Calculated properties

compound & space group & case & method & remark & result \\
\hline
V5Pd & C2/m & (110) surface, 11.4 Å film & DFT-r2SCAN & - & density of states within about 0.2 eV of the Fermi level 0.929 states/eV per atom \\
plumbic oxide(100) surface & Pnma, orthorhombic & film thickness 8.1 Å & PBEsol+D3(BJ) & - & density of states within about 0.2 eV of the Fermi level 0.173 states/eV per atom \\
InSnBi & F-43m & (110) surface, 7.8 Å film & DFT (LDA) & - & density of states within about 0.2 eV of the Fermi level 0.365 states/eV per atom \\
PtCu₃ intermetallic & R3̄m, rhombohedral & - & N12 & - & density of states within about 0.2 eV of the Fermi level 0.338 states/eV per atom \\
FePt₅Zn₄ intermetallic & P4/mmm, tetragonal & (110) face, film thickness 4.0 Å & r²SCAN+rVV10 & - & density of states within about 0.2 eV of the Fermi level 0.438 states/eV per atom; spin polarisation near the Fermi level -20.73 %; largest spin moment on one atom 3.429 μB \\
Ca₂Pd₂Bi intermetallic & C2/c, monoclinic & (010) face, film thickness 5.6 Å & r²SCAN+SOC & doubtful & density of states within about 0.2 eV of the Fermi level 0.415 states/eV per atom \\
CaMg₂Cu₂ intermetallic & - & (010)-oriented film, ca. 9 Å thick, in the ordered crystal's own setting, outermost Mg sites occupied by In & DFT (LDA) & doubtful & density of states within about 0.2 eV of the Fermi level 0.745 states/eV per atom \\
Sc3CP & Cmcm & (110) surface, 6.6 Å film & DFT-r2SCAN & - & density of states within about 0.2 eV of the Fermi level 0.857 states/eV per atom \\
Y3IrNi2Al3 & P-62m & (10-10) surface, 12.1 Å film & DFT-r2SCAN & - & density of states within about 0.2 eV of the Fermi level 0.795 states/eV per atom \\
TiNbSi4 & F222 & - & DFT-PBEsol & - & density of states within about 0.2 eV of the Fermi level 0.259 states/eV per atom \\
FePt₂ intermetallic & - & (101̄0)-oriented film, thickness ≈ 13 Å & DFT-HSE06 & - & density of states within about 0.2 eV of the Fermi level 0.405 states/eV per atom; spin polarisation near the Fermi level -44.69 %; largest spin moment on one atom 3.667 μB \\
CoIn₂ intermetallic & I4/mcm, tetragonal & - & PBEsol+SOC & - & density of states within about 0.2 eV of the Fermi level 0.737 states/eV per atom \\